olivine-type Mg₂SiS₄ (Pnma, #62), (201)-oriented surface, S termination above a half layer of Mg, MgS and S by r2SCAN meta-GGA -> outer atoms move out from slab middle (S) 0.07 Å
T-CuLa₂O₄ (I4/mmm, #139), (103)-oriented surface, a half layer of O termination above O and La by r2SCAN meta-GGA -> outer atoms move out from slab middle (O) -0.11 Å